rVV10 predicts that KRbPd₃Te₄ (space group Fdd2, orthorhombic) (remark: doubtful: it includes the strain energy of another functional's geometry) has a ΔH_f of -0.53 eV per atom.
PBE predicts that neutral antisite P on the Al sublattice (next to 3 As and 1 P) in ordered AlP₀.₅As₀.₅ (space group R3m, rhombohedral) (supercell of 64 atoms) has a computed maximum bandgap in the neighbourhood of the Fermi energy of 0.711 eV and a computed energy of the lowest unoccupied state relative to the highest occupied state of 0.236 eV.
PBEsol gives the (100) surface of RbO (space group Immm) (10.4 Å film) a CBM depth below vacuum of 1.03 eV.
SevenNet-l3i5+D3(BJ) (machine-learned potential) predicts that H₈AsPF₂ (space group Cm, monoclinic) has a ΔH_f of -0.37 eV per atom.
PBEsol gives Fe substituting for Ir in A15 Ti3Ir (space group Pm-3n) (1 in 8) (remark: doubtful: it includes the strain energy of another functional's geometry) a ΔE_sub of 2.13 eV.
r²SCAN+rVV10 predicts that a neutral H interstitial in carbon (space group Fmmm, orthorhombic) (supercell of 24 atoms) has a computed energy of the lowest unoccupied state relative to the highest occupied state of 0.000 eV.
PBE predicts that NbVN2 (space group Pmm2) has a lattice parameter a of 2.776 Å, a length of lattice vector b of 2.868 Å and a lattice constant c of 4.939 Å.
SCAN gives W2MoSi6 (space group C222) (remark: doubtful: it includes the strain energy of another functional's geometry) a ΔH_f of -0.28 eV per atom.
PBEsol predicts that the (010) surface plane of CdCrTe₂ (space group R3m, rhombohedral) (slab thickness = 6.7 Å) has a mean NN distance of 2.661 Å, a slab thickness d between the centres of the outermost atoms of 5.167 Å and a minimum interatomic distance of 2.615 Å.
PBEsol gives neutral antisite Mo on the Ti sublattice in TiNbMoSi₆ (space group P2, monoclinic) (36-atom supercell, referenced to the pure elements) an E_f of 0.45 eV.
PW91 gives the (010) surface plane of YScInN₃ (space group Imm2, orthorhombic) (slab thickness = 9.5 Å) (remark: doubtful: it includes the strain energy of another functional's geometry) a surface energy per unit area of 0.94 J/m².
PBEsol gives ordered Ba₀.₇₅Sr₀.₂₅F₂ (space group Pm3̄m, cubic) a m_e* of 0.63 mₑ.
PBE predicts that the (11-20) surface of TaNbN2 (space group P-6m2) (4.4 Å film) (remark: doubtful: it includes the strain energy of another functional's geometry) has a surface energy per unit area of 3.01 J/m².
PET-OMat-S (machine-learned potential) gives antiperovskite Sc₃InC a cell volume per atom of 18.9 Å3/atom.
mBJ gives ordered CdSe₀.₁S₀.₁Te₀.₈ (space group Pm, monoclinic) a directionally averaged hole effective mass (harmonic mean) of 0.345 mₑ.
PET-OMat-S (machine-learned potential) predicts that the neutral N vacancy in rhenium nitride tetrachloride (space group I4, tetragonal) (24-atom supercell, referenced to the pure elements) (remark: doubtful: it includes the strain energy of another functional's geometry) has an E_f of -0.20 eV.